Computed values

Formula & Case & Theory & Remark & Δn$_{s}$ in the atomic sphere relative to the same atom without the defect \\
\hline
InGaZnO$_{4}$ (amorphous) & Ga atom (with a share of the trapped electrons; neighbours O at 1.88, 1.93 and 1.97 Å; nearest metal Ga at 3.12 Å; 1.76 Å from the defect) at an O vacancy (charge 0; the missing O was bonded to 1 In and 3 Ga; nearest metals Ga at 1.8 Å, Ga at 2.3 Å, Ga at 2.3 Å, In at 2.4 Å and Ga at 3.6 Å) & DFT (r2SCAN) & a learned potential made the glass; it may ionize in a larger cell & 0.14 \\